amorphous InGaZnO4 of low density (4.75 g/cm³), O atom (of a hydroxyl; neighbours Zn at 2.02 Å (which has 4 O), Zn at 2.16 Å (5 O), In at 2.31 Å (3 O); H at 0.966 Å; 0.97 Å from the defect) at interstitial H (charge -1; as a hydroxyl; nearest metals Zn at 2.6 Å, Zn at 2.6 Å, In at 2.7 Å, Ga at 2.8 Å and Ga at 3.1 Å)
functional: r²SCAN ΔSCF
remark: a learned potential made the glass; metals trap two of the electrons, and in HSE06 such forms are almost never as stable as charge +1; without the cell's charged background, about 0.2 eV higher per unit of positive charge
core-level O 1s binding-energy shift (relative to its element's mean in the defect-free film): 1.12 eV